Calculated properties

At the SG4 level, a monoclinic Nb2Ta2Ti(100) slab in C2/m, monoclinic (20.0 Å film) shows a work function Φ of 3.81 eV.
At the DFT-PBEsol level, a neutral Hg-on-Se antisite (site 2 of 2) in Hg3SeTe2 in P3m1 (36-atom cell, from the pure elements) shows a defect formation energy of 1.44 eV.